First-principles data

We ran r²SCAN+rVV10 on Ru$_{2}$Bi$_{5}$O$_{12}$ (C2/m) and found that its magnetization M is 0.00 μ_B/atom.
We ran DFT-r2SCAN on YZr3N4 (C2/m) and found that its magnetization M is 0.00 μ_B/atom.